{"formula": "Cl-loss channel forming SCl⁻ in DEA to gaseous SCl2", "xc": "r²SCAN-D4//ωB97X-D3(BJ)", "remark": "not checked against measurements", "thermochemical threshold at 0 K [eV]": 0.25}
{"formula": "gas-phase reaction PdCp(allyl) + HF → Pd(allyl)F + CpH", "xc": "transition-state theory on r²SCAN-D4//PBE0-D3(BJ)", "remark": "not checked against measurements; the saddle lies below the separated products; the barrier from the reactants' complex may be much higher", "decadic logarithm of the rate per molecule (s⁻¹) at T = 200 °C with 100 Pa of the co-reactant": -1.6, "decadic logarithm of the rate per molecule (s⁻¹) at T = 300 °C with 100 Pa of the co-reactant": 0.2, "decadic logarithm of the rate per molecule (s⁻¹) at T = 400 °C with 100 Pa of the co-reactant": 1.4}
{"formula": "two-dimensional NbOCl2 monolayer with the NbOI2-type lattice", "case": "at -2% strain along the halogen-bridged axis with the other axis held, relaxed from a polar start", "xc": "GGA-PBEsol", "remark": "the same calculation in r2SCAN+rVV10 missed its lab check", "polar displacement of the metals along the metal-oxygen chain axis [Å]": 0.117}
{"formula": "the reaction NH3* + Cl* → NH2* + HCl* on Ir(111)", "xc": "r²SCAN+rVV10//rev-vdW-DF2", "remark": "the same calculation in rev-vdW-DF2 missed its lab check", "activation energy Ea (reference: reactants adsorbed separately) [eV]": 2.02}
{"formula": "(101) face of alpha-cristobalite SiO2 carrying 4.9 hydroxyls per square nanometre as single silanols", "case": "Hf atom (in C9H16HfN2; bonded to 2 N and 5 C, and to O of the surface) of the adsorbed product of the step O-Hf(C5H5)(NMe2)2* + H → O-Hf(C5H5)(NMe2)(NMeCH2)* + H2 (earlier: HfCp(NMe2)3 binds at O-H and loses NMe2 as HNMe2), coverage 0.61 per nm²", "xc": "r²SCAN ΔSCF on r²SCAN+rVV10 geometries", "remark": "not checked against measurements; the product may have lower forms; less sure for a transition metal in a compound", "Hf 4f7/2 binding energy shift with respect to Hf coordinated by 3 N and 5 C in gas-phase CpHf(NMe2)3 [eV]": 0.73, "initial-state part of the Hf 4f7/2 shift (relative to Hf bonded to 3 N and 5 C in gaseous HfCp(NMe2)3) [eV]": 1.34, "final-state (screening) part of the Hf 4f7/2 shift (relative to Hf bonded to 3 N and 5 C in gaseous HfCp(NMe2)3) [eV]": -0.61}
{"formula": "amorphous In-Zn-O with In:Zn = 1:2", "case": "In atom (bonded to 4 O and 1 H; to 5 O without the defect; 1.92 Å from the defect) at an O vacancy holding one H (charge +1; as H on metal; the missing O was bonded to 1 In and 2 Zn; nearest metals Zn at 1.9 Å, In at 2.0 Å, Zn at 2.0 Å, In at 3.2 Å and Zn at 3.3 Å)", "xc": "HSE06 on r²SCAN geometries", "remark": "such values missed their lab check, which had only other elements; a learned potential made the glass", "¹¹⁵In NQCC (C_Q) [MHz]": 186}
{"formula": "gas-phase reaction CH3CH2CH2CH2CH3 → CH3CH2CH2 + C2H5", "xc": "RPBE//PBE0-D3(BJ)", "ΔHr(T = 298 K) [kJ mol⁻¹]": 317.5}
{"formula": "gas-phase elimination of an atomic oxygen anion from CF3O⁻ to leave CF3", "case": "parent molecule: trifluoromethoxy radical", "xc": "ωB97M-V//ωB97X-D3(BJ)", "remark": "not checked against measurements", "E_diss at 0 K [eV]": 7.27}
{"formula": "Ga3Pt5", "sg": "Cmmm", "case": "r2SCAN structure, axes c < a < b", "xc": "HSE", "remark": "the lattice has imaginary phonons at 295 K in one or more functionals", "average Fermi velocity [×10⁵ m/s]": 8.20}
{"formula": "θ-CuAl2", "sg": "I4/mcm", "case": "Cu on Al's site", "xc": "GGA-PBEsol", "remark": "not checked against measurements", "defect relaxation volume [Å3]": -4.6, "strain derivative of the formation energy under tensile biaxial strain in the (001) plane [meV/%]": 7, "strain coefficient of the formation energy for uniaxial stress along [100], tension positive [meV/%]": 2}
{"formula": "gaseous OsBr2⁺", "case": "sextet, cation of: osmium dibromide", "xc": "PBE0-D3(BJ)//ωB97X-D3(BJ)", "E_elec(S = 3/2) − E_elec(S = 5/2) [eV]": 0.30}
{"formula": "a-Si3N4 with 4.3 NH2/nm² and 4.3 NH/nm²", "case": "reaction C4H7O2* + H* → nPrCOOH at a full inhibitor layer of butanoic acid (bound by nPrCOOH + NH2* → C4H7O2* + NH3; 4.3 per nm²), 1.16 nm² cell", "xc": "transition-state theory on r²SCAN+rVV10", "remark": "this method missed its lab check on layers' densities and losses; a higher saddle may lie on the way; its edge-sharing tetrahedra may be unusually reactive; one patch of a glass that a learned potential made; the loss may only thin the layer; the slab has a lower form; with estimated vibrations", "log10 of the site-normalised net rate (s⁻¹) at 150 °C, parallel reactions not considered": -33.3, "log10 of the site-normalised net rate (s⁻¹) at 250 °C, parallel reactions not considered": -23.5, "log10 of the site-normalised net rate (s⁻¹) at 350 °C, parallel reactions not considered": -16.9, "log10 of the site-normalised net rate (s⁻¹) at 450 °C, parallel reactions not considered": -12.2}
{"formula": "O adatom on free-standing monolayer GaSe", "xc": "r²SCAN+rVV10", "remark": "the same atoms are lower as another defect; not checked against measurements", "binding energy of the free neutral atom to the sheet (positive if bound) [eV]": 2.98}
{"formula": "wurtzite AlN", "case": "platinum interstitial defect (Pt_{i})", "xc": "r²SCAN with HSE06 band edges", "remark": "a lower state may be missing; spin-orbit coupling matters here, and is left out; less sure for a partly filled d or f shell; the host's gap may be too narrow", "E(0/+1) - E_VBM [eV]": 1.95, "E_CBM - E(0/+1) [eV]": 3.64}
{"formula": "gas-phase reaction Nb(NEt2)5 → Nb(NEt2)4 + NEt2", "xc": "r²SCAN-D4//PBE0-D3(BJ)", "remark": "not checked against measurements", "bond dissociation enthalpy at 298 K [kJ mol⁻¹]": 188.9}
{"formula": "diamond cubic Si", "sg": "Fd-3m", "case": "zinc at a substitutional site (Zn_{Si}), net spin 1 μB at charge -1 and 0 μB at charge -2", "xc": "HISS", "remark": "this level is far from its measurements", "mass-weighted lattice relaxation ΔQ between the -1 and -2 charge states [amu^½ Å]": 1.52, "largest atomic displacement between the -1 and -2 charge states [Å]": 0.12}
{"formula": "cleavage of the Si–Si bond in the Si cluster model SiH2(OH)-Si(OH)3 by HF in water", "case": "3 further explicit waters, etchant at 1 mol/L, associative path", "xc": "LC-ωPBE-D3(BJ)/SMD//B3LYP-D4", "remark": "this method missed its lab check", "Gibbs energy of activation at 25 °C taken as the largest increase from the reactants or any preceding minimum on or off the reaction path [kJ mol⁻¹]": 107.5, "common logarithm of the transition-state theory (TST) rate per bond per second in 1 molar etchant at 25 °C": -6.0}
{"formula": "a shorted capacitor of polar (Pca21) Hf0.5Zr0.5O2 (001) between Mo(110) electrodes", "case": "6 cation planes thick, ordered alloy, bcc Mo strained to fit the film, abrupt single-domain model, polarization counted from cubic fluorite", "xc": "RPBE on r²SCAN+rVV10 geometries", "remark": "not checked against measurements; the film is so thin that its interfaces distort its middle", "Ez in the film (+z along the out-of-plane polarization) [MV/cm]": -1.1}
{"formula": "formation of the PH3⁺/GaCl⁻ ion pair in electron collisions with free GaCl(PH3) molecules", "xc": "ωB97M-V//ωB97X-D3(BJ)", "remark": "not checked against measurements", "thermochemical threshold at 0 K [eV]": 9.80}
{"formula": "NiAs-type IrSn", "sg": "P63/mmc", "xc": "PBEsol + Boltzmann transport with electron-phonon scattering", "remark": "the same calculation in r2SCAN missed its lab check", "a-axis phonon-limited resistivity at 295 K [μΩ·cm]": 7.69, "phonon-limited electrical resistivity along c at 295 K [μΩ·cm]": 16.8, "phonon-limited resistivity 3/Tr(σ) at 295 K [μΩ·cm]": 9.40, "electron mean free path at 295 K, ρλ/ρph [nm]": 11.3}
{"formula": "amorphous mixed oxide of indium, gallium and zinc in the atomic proportions 3:1:1", "case": "O atom (neighbours Ga at 1.97 Å (which has 5 O), Zn at 1.98 Å (4 O), Zn at 2.10 Å (5 O), In at 2.15 Å (4 O); 3.22 Å from the defect) at an O vacancy holding one H (charge 0; as H on metal; the missing O was bonded to 3 In; nearest metals In at 1.9 Å, In at 2.1 Å, In at 2.5 Å, Zn at 2.6 Å and In at 3.6 Å)", "xc": "HSE06 on r²SCAN geometries", "remark": "not checked against measurements; a learned potential made the glass; this form is never the stable one in HSE06", "Fermi contact coupling A_iso of ¹⁷O [MHz]": -33.3, "oxygen-17 principal hyperfine parameter A of smallest magnitude [MHz]": -17.6, "¹⁷O hyperfine principal value (intermediate in magnitude) [MHz]": -17.8, "¹⁷O HFC tensor principal value of greatest magnitude [MHz]": -64.5}
{"formula": "clean (110) facet of W", "case": "reaction Hf(NMe2)4 → C8H23HfN4* + H* (by C-H scission; Hf(NMe2)4 = tetrakis(dimethylamido)hafnium) at a full inhibitor layer of ethanol (bound by EtOH → C2H5O* + ½ H2; 6.7 per nm²), less one molecule per cell,, 1.48 nm² cell", "xc": "r²SCAN+rVV10", "remark": "not checked against measurements; the reference layer relaxed to a lower form", "transition-state level, with the zero of energy at the separated reactants [eV]": 0.65, "energy barrier with respect to the adsorbed state [eV]": 1.36, "shift of the transition-state energy by the inhibitor, inhibited less uninhibited surface, each at its best site [eV]": 4.27, "ΔE_rxn (separated reactants → adsorbed products) [eV]": 0.48}
{"formula": "polar orthorhombic HfO2 (space group 29) with cation-site In at 18.8% and compensating O vacancies on 4.69% of the O sublattice", "case": "stress-free, one quasi-random Hf26In6O61 cell, lowest unconstrained path found for polarization reversal in 32 formula units", "xc": "r²SCAN+rVV10", "remark": "not checked against measurements", "ferroelectric switching barrier [meV per formula unit]": 45.6}
{"formula": "an 8-layer stack of MoS2 in AbA BcB CaC AbA BcB CaC AbA BcB stacking", "case": "sites lettered from the bottom, anions in capitals", "xc": "DFT-LDA", "remark": "not checked against measurements; the LDA lacks long-range dispersion", "Eb per interface [meV/Å^2]": 12.54}